At the PBEsol level, LaNiZnGa in R3m shows a (ρλ)_avg over directions of 12.44 10⁻¹⁶ Ω m², an in-plane ρλ product of 11.39 10⁻¹⁶ Ω m², a ρ0λ along c of 15.23 10⁻¹⁶ Ω m², a Poisson's ratio (Hill) of 0.347, a longitudinal wave speed cL in a polycrystal of 4.068 km s⁻¹ and an aggregate shear-wave velocity VS of 1.970 km s⁻¹.

According to PBEsol, intermetallic Ti2VNi in P4/mmm, #123 has a (ρλ)_avg over directions of 7.003 10⁻¹⁶ Ω m², an in-plane ρλ product of 6.059 10⁻¹⁶ Ω m², a ρ0λ along c of 10.17 10⁻¹⁶ Ω m² and a Poisson's ratio (Hill) of 0.366.

According to PBEsol, intermetallic TiRuCuSn in I-4m2, #119 has a (ρλ)_avg over directions of 13.20 10⁻¹⁶ Ω m², an in-plane ρλ product of 11.90 10⁻¹⁶ Ω m², a ρ0λ along c of 16.87 10⁻¹⁶ Ω m², a Poisson's ratio (Hill) of 0.416, a longitudinal wave speed cL in a polycrystal of 4.894 km s⁻¹ and an aggregate shear-wave velocity VS of 1.857 km s⁻¹.

At the PBEsol level, LaPtTe in P-6m2 shows a (ρλ)_avg over directions of 16.44 10⁻¹⁶ Ω m², an in-plane ρλ product of 26.49 10⁻¹⁶ Ω m², a ρ0λ along c of 9.350 10⁻¹⁶ Ω m², a Poisson's ratio (Hill) of 0.302, a longitudinal wave speed cL in a polycrystal of 3.873 km s⁻¹ and an aggregate shear-wave velocity VS of 2.063 km s⁻¹.

According to PBEsol, Sc2NO in R-3m, #166 has a (ρλ)_avg over directions of 10.66 10⁻¹⁶ Ω m², an in-plane ρλ product of 9.930 10⁻¹⁶ Ω m², a ρ0λ along c of 12.50 10⁻¹⁶ Ω m², a Poisson's ratio (Hill) of 0.209, a longitudinal wave speed cL in a polycrystal of 9.291 km s⁻¹ and an aggregate shear-wave velocity VS of 5.633 km s⁻¹.

At the PBEsol level, intermetallic TiPdPtAu in I-4m2, #119 shows a (ρλ)_avg over directions of 15.29 10⁻¹⁶ Ω m², an in-plane ρλ product of 18.75 10⁻¹⁶ Ω m², a ρ0λ along c of 11.16 10⁻¹⁶ Ω m², a Poisson's ratio (Hill) of 0.322, a longitudinal wave speed cL in a polycrystal of 4.740 km s⁻¹ and an aggregate shear-wave velocity VS of 2.429 km s⁻¹.

At the PBEsol level, ZrCuAg2 in I4/mmm shows a (ρλ)_avg over directions of 12.51 10⁻¹⁶ Ω m², an in-plane ρλ product of 10.43 10⁻¹⁶ Ω m², a ρ0λ along c of 20.81 10⁻¹⁶ Ω m², a Poisson's ratio (Hill) of 0.387, a longitudinal wave speed cL in a polycrystal of 4.351 km s⁻¹ and an aggregate shear-wave velocity VS of 1.870 km s⁻¹.

At the PBEsol level, intermetallic LaPdGaAl in R3m, #160 shows a (ρλ)_avg over directions of 16.14 10⁻¹⁶ Ω m², an in-plane ρλ product of 12.70 10⁻¹⁶ Ω m², a ρ0λ along c of 35.26 10⁻¹⁶ Ω m², a Poisson's ratio (Hill) of 0.294, a longitudinal wave speed cL in a polycrystal of 4.561 km s⁻¹ and an aggregate shear-wave velocity VS of 2.463 km s⁻¹.